Compound & System & Method & Remark & Lowest-energy charge state over the entire Si0.5Ge0.5 bandgap [e] \\
\hline
a Si dangling bond (backed by two Si and one Ge) with N in place of the Si near the interface of SiO2 on Si0.5Ge0.5(001) strained to Si & 0.8 Å into the Si0.5Ge0.5 from interface 2 & TASK & one site in one model; shallow levels aren't counted & 0.00 \\